Calculated properties

r2SCAN+rVV10 gives a free-standing (111) slab of monoclinic (P21/c) Hf$_{0.5}$Zr$_{0.5}$O$_2$ with 8 cation layers (alternately stacked Hf and Zr planes, 2 F replacing one O at a coverage of 4 substitution(s) per 49 Å² cell on each face) (remark: not checked against measurements; the k-mesh can miss a band edge) an electron affinity (from the bulk band edge, face with the higher vacuum level) of 5.61 eV and an electron affinity (from the bulk band edge, face with the lower vacuum level) of 5.59 eV.
r2SCAN+rVV10 gives an isolated ZnO(11$\bar{2}$0) slab of 11 cation planes built from the P6_3mc wurtzite phase (adsorbate-free) (remark: not checked against measurements; the k-mesh can miss a band edge) an electron affinity (from the bulk band edge, mean of both faces) of 5.07 eV.
HSE06 on r2SCAN+rVV10 geometries gives a free-standing (101) slab of polar orthorhombic (Pca21) HfO$_2$ with 8 cation layers (c-axis polarization, per 36 Å² cell: 2 extra F⁻ on the positive side, 2 F in place of O on the negative side) (remark: not checked against measurements; it may have no barrier to the lower form; only metastable; the k-mesh can miss a band edge) an electron affinity (from the bulk band edge, polarization's positive face) of 2.10 eV and an electron affinity (from the bulk band edge, polarization's negative face) of 1.53 eV.
one-shot HSE06 on r2SCAN+rVV10 orbitals and geometries gives a freestanding anatase-phase (I41/amd) TiO$_2$ nanosheet with (001) faces and 6 cation layers (2×2 surface supercell (57 Å²), each surface carrying 2 additional O as peroxo species) (remark: not checked against measurements; one-shot gaps come out too wide in this compound; the k-mesh can miss a band edge) an electron affinity (mean of both faces) of 4.42 eV and a theoretical band gap (counting any surface states) of 3.19 eV.
HSE06 on r2SCAN+rVV10 geometries gives a free-standing (001) film of 6 cation layers cut from polar orthorhombic (Pca21) ZrO2 (polar axis c, with 1 × (F⁻ added on the positive face and H⁺ added on the negative face) per 27 Å² cell) (remark: not checked against measurements; sensitive to the arrangement of H; the k-mesh can miss a band edge) an electron affinity (from the bulk band edge, polarization's positive face) of 1.82 eV and an electron affinity (from the bulk band edge, polarization's negative face) of 2.00 eV.
HSE06 on r2SCAN+rVV10 geometries predicts that a free-standing (110) film of 9 cation layers cut from rock salt (Fm-3m) AlN (bare) (remark: not checked against measurements; the k-mesh can miss a band edge) has an electron affinity (from the bulk band edge, mean of both faces) of -0.27 eV.
r2SCAN+rVV10 predicts that a freestanding corundum-type Al$_2$O$_3$ (α phase, R$\bar{3}$c) nanosheet with (0001) faces and a thickness of 5 cation layers (hkl relative to a 4.8 Å × 4.8 Å × 13.0 Å cell, unpassivated) (remark: not checked against measurements; the k-mesh can miss a band edge) has an electron affinity (from the bulk band edge, mean of both faces) of -0.38 eV.
r2SCAN+rVV10 gives a free-standing (100) film of 6 cation layers cut from β (C2/m) Ga2O3 (indexed on a 12.2 × 3.0 × 5.8 Å cell, in-plane lattice relaxed, with areas as cut, bare) (remark: not checked against measurements; the k-mesh can miss a band edge) an electron affinity (from the bulk band edge, mean of both faces) of 4.42 eV.
one-shot HSE06 on r2SCAN+rVV10 orbitals and geometries predicts that an isolated GaN(0001) slab of 6 cation planes built from the P6_3mc wurtzite phase (3 each of F⁻ and H⁺ adsorbed on the positive and negative surfaces, respectively, per 2×2 cell of 35 Å²) (remark: not checked against measurements; sensitive to the arrangement of H; the k-mesh can miss a band edge) has an electron affinity (from the bulk band edge, polarization's positive face) of 5.03 eV and an electron affinity (from the bulk band edge, polarization's negative face) of 1.66 eV.